With transition-state theory on HSE06-D3(BJ)//r2SCAN+rVV10, we obtain for the reaction GeCl2(g) + Cl* → GeCl3* (insertion in a surface bond) at a surface Si atom on chlorine-terminated Si(001)-2×1 surface (2.36 nm² cell) (remark: not checked against measurements) a log10(k_f/s⁻¹) at 800 °C starting from the adsorbed pre-reaction complex of 7.4 and a log10(k_f/s⁻¹) at 1000 °C starting from the adsorbed pre-reaction complex of 8.1.